Computed values

With vdW-DF-cx, we obtain for the (010) Bi<sub>2</sub>ClS<sub>4</sub>Sc surface [C2/m] (3.9 Å slab) (remark: doubtful: it includes the strain energy of another functional's geometry) a specific surface energy of 0.5 J m⁻².
With HSE06 hybrid DFT, we obtain for neutral interstitial nickel (Ni<sub>i</sub>) in Bi<sub>8</sub>Ni<sub>3</sub>Y<sub>4</sub> [P-4m2] (supercell size: 30 atoms, reference: pure elements) (remark: doubtful: it includes the strain energy of another functional's geometry) a formation energy of -0.3 eV.
With DFT-LDA, we obtain for a sheet of HgTeSe2 a CBM depth below vacuum of 4.2 eV.
With B3LYP+SOC, we obtain for Li<sub>2</sub>RbSbSe<sub>4</sub> [I-42m] a calculated width of the largest electronic gap close to E<sub>F</sub> of 2.655 eV and a calculated E<sub>gap</sub> (HOMO-LUMO) of 2.655 eV.
With DFT (PBEsol), we obtain for a neutral missing germanium atom (VGe) in Ca<sub>3</sub>Ga<sub>3</sub>Ge<sub>2</sub>Rh [P-62m] (supercell of 27 atoms) a DOS within ~0.4 eV of E<sub>F</sub> of 0.471 states/eV per atom.
With rev-vdW-DF2, we obtain for AsMnS<sub>2</sub>Se<sub>2</sub> [P-1] a magnetic moment per atom of 0.4 μB per atom.
With HSE06 hybrid DFT, we obtain for a palladium atom occupying a rhodium lattice site (PdRh) in RhTi<sub>2</sub> [I4/mmm] (1 out of 9) (remark: doubtful) a substitution energy E<sub>sub</sub> of 0.9 eV.
With DFT-LDA, we obtain for a lanthanum atom occupying a calcium lattice site (LaCa) in CaGa<sub>4</sub> [I4/mmm] (1 out of 9) (remark: doubtful: it includes the strain energy of another functional's geometry) a substitution energy E<sub>sub</sub> of -0.7 eV.